First-principles data

Ru substituting for Si at the (110) twin boundary in MnP-type NiSi, most stable site, one solute atom per 0.68 nm² by r2SCAN meta-GGA -> nearest Si neighbour distance from the Ru solute 2.30 Å, nearest Ni neighbour distance from the Ru solute 2.52 Å, Bader charge of the ruthenium solute -0.53 e, Voronoi volume of the Ru solute 12.5 Å3
Pd_Mo point defect in suspended monolayer 2H-MoS₂ by rev-vdW-DF2 (remark: such values missed their lab check) -> (+2/+1) thermodynamic transition level above the valence band edge -0.64 eV, (+2/+1) thermodynamic transition level below the conduction band edge 2.37 eV, ε(+2/+1) vs. vacuum -6.80 eV, (+1/0) thermodynamic transition level above the valence band edge 0.40 eV, donor ionization energy (+1/0) 1.33 eV, ε(+1/0) vs. vacuum -5.76 eV
Al at the Σ5 (310)[001] symmetric tilt grain boundary in bcc Mo, one solute atom per 0.78 nm² by RPBE (remark: the same calculation in r2SCAN missed its lab check) -> minimum segregation energy over all sites, relative to a substitutional site in bulk Mo (negative if bound) -0.12 eV
CH₃O* dissociation to CH₃* + O* on the (110) face of the γ phase of TiAl, Al-terminated by rev-vdW-DF2 (remark: the program warned about an electronic state) -> breaking C-O bond distance at the TS 1.94 Å, magnitude of the imaginary vibrational wavenumber at the saddle point, slab kept rigid 449 1/cm, net charge on the adsorbate at the saddle point (Bader partitioning) -1.31 e, zero-point vibrational energy correction to the forward reaction barrier -0.14 eV
the reaction WO(N(CH3)2)* → WO* + N(CH3)2* on W(110) by harmonic transition-state theory on rev-vdW-DF2 (remark: this method missed its lab check on barriers) -> log10 k_fwd (s⁻¹) at 200 °C 0.8, log10 k_fwd (s⁻¹) at 300 °C 3.0, log10 k_fwd (s⁻¹) at 400 °C 4.5, log10 kb (s⁻¹ per site, unit coverages) at 300 °C 9.6
[TiF(OH)(H₂O)₄]²⁺ complex in water, octahedral coordination, spin singlet by B3LYP-D4/C-PCM with no outer waters -> length of the O–H bond to the most positive H atom 0.974 Å, zero-point vibrational energy 298.7 kJ mol⁻¹, co-ordination number of the titanium centre 6
a-InGaZnO₄ (cooling rate 270 K/ps), O atom (bonded to 3 Ga and 1 Zn; to 2 Ga without the defect; 3.39 Å from the defect) at an O vacancy holding one H (charge -1; as H on metal; the missing O was bonded to 1 In and 2 Ga; nearest metals Ga at 1.7 Å, Ga at 1.8 Å, In at 2.5 Å, Ga at 3.4 Å and Zn at 3.4 Å) by r2SCAN meta-GGA (remark: such values missed their lab check; a learned potential made the glass; metals trap two of the electrons, and in HSE06 such forms are almost never as stable as charge +1; includes a lasting rearrangement of the glass; the sign means little, as η is near 1) -> ¹⁷O C_Q -4.35 MHz, quadrupolar asymmetry 0.95
gas-phase reaction RuCp2 + H2O → RuCp(OH) + CpH by ωB97M-V//PBE0-D3(BJ) (remark: not checked against measurements; the saddle lies below the separated products; the barrier from the reactants' complex may be much higher) -> Δ‡H (one step, 298 K, from separated reactants) 223.4 kJ mol⁻¹, apparent Gibbs free energy barrier of the single step at 298 K and 1 bar, relative to infinitely separated reactants 260 kJ mol⁻¹, apparent Gibbs free energy barrier of the single step at 500 K and 1 bar, relative to infinitely separated reactants 286 kJ mol⁻¹, apparent Gibbs free energy barrier of the single step at 700 K and 1 bar, relative to infinitely separated reactants 311 kJ mol⁻¹
wurtzite ZnO in P63mc, N on O's site, charge -1 by r2SCAN meta-GGA -> avg. Bader charge (4 Zn sites, 1.9 Å from defect center) 1.20 e, Zn Bader charge (one atom, 3.2 Å from the defect center) 1.27 e, avg. Bader charge (3 O sites, 3.2 Å from defect center) -1.28 e, avg. Bader charge (7 O sites, 3.3 Å from defect center) -1.27 e
hydroxyl-covered monoclinic HfO₂(001) with a bridging OH density of 7.6 × 10¹⁴ cm⁻², N atom (in C6H18N3Sn; bonded to 2 C and Sn; one of 2 alike) of the adsorbed product of the step O-H* + Sn(NMe2)4 → O-Sn(NMe2)3* + HNMe2, surface coverage 0.95 nm⁻² by HSE06 ΔSCF on r2SCAN+rVV10 geometries (remark: its lab check passed, but had no case like this; the product may have lower forms) -> N 1s binding energy (referenced to the vacuum level of the adsorbate-free surface, calibrated to one measured line) 402.42 eV
α-cristobalite SiO2(101) with 4.9 single silanols per nm², etch step (*O)3Si(OH) + H2O(g) + H2O(g) → (*O)2Si(OH)2 + *OH + H2O(g) (H2O breaking the Si-O back bond, with a second H2O as the proton's relay), 1.63 nm² cell by rev-vdW-DF2//r2SCAN+rVV10 (remark: not checked against measurements; a better way to the gas may need less) -> E_des(product) 0.36 eV
surface reaction CHCC_ads → CH_ads + C2_ads on Al₃Ta(110), Al termination by rev-vdW-DF2 (remark: this method missed its lab check) -> transition-state energy relative to the adsorbed reactant 2.01 eV